Formula; Space group; Method; Near-Fermi-level density of states (DOS, window half-width ≈ 0.4 eV) [states/eV per atom]
Sc4Pd4SnPb; P4/m; GGA-PBEsol; 0.517